Computed values

We ran HSE06+D3 on Se2S (No. 4) (at 2 GPa) and found that its calculated band gap is 2.25 eV.

When Rb2TeBr2Cl2I2 (No. 12) is calculated with r2SCAN, the calculated band gap is 2.01 eV.

When corundum-type Mg4Ta2O9 (No. 165) is calculated with B3LYP, the calculated band gap is 6.27 eV.

We ran HSE06 on intermetallic Cu4AgAl (No. 12) and found that its calculated band gap is 0.00 eV.

We ran PBEsol on Hg2Cd6S7Se (No. 156) and found that its calculated band gap is 0.27 eV.

When intermetallic CrFe2Al (No. 123) is calculated with HSE06, the calculated band gap is 0.00 eV.

When Bi6O8S (No. 148) (at 5 GPa) is calculated with OFR2, the calculated band gap is 1.78 eV.

When VHfNbS6 (vanadium hafnium niobium sulfide) (No. 146) is calculated with r2SCAN+D3(BJ), the calculated band gap is 0.00 eV.